{"compound": "RuH2(PF3) adsorbed on Ru(0001)", "method": "RPBE//rev-vdW-DF2", "remark": "the same calculation in rev-vdW-DF2 missed its lab check", "E_form using solid Ru and HF, PH3 and H2 gases as references [eV]": -1.34}
{"compound": "Mo(PF2)2(PF3)3 on the (110) surface of molybdenum", "method": "rev-vdW-DF2", "remark": "this method missed its lab check; a bond is so stretched that an adsorbate may be little more than its pieces; some starts fell apart, so it may be short-lived", "E_form using solid Mo and HF, PH3 and H2 gases as references [eV]": -12.31}
{"compound": "F on O's site in amorphous InGaZnO4", "system": "at an O site originally bonded to Zn at 1.91 Å, In at 2.09 Å, In at 2.18 Å, In at 2.27 Å, Fermi level at the conduction band minimum, against ½F2 and ½O2", "method": "r2SCAN", "remark": "a learned potential made the glass; not checked against measurements; one site in one model", "defect formation energy, q = +1 [eV]": -0.65}
{"compound": "atomic nitrogen adsorbed on rhodium (211)", "method": "RPBE//rev-vdW-DF2", "remark": "the same calculation in rev-vdW-DF2 missed its lab check", "formation energy ΔE_f with respect to gaseous NH3 and H2 [eV]": 0.58}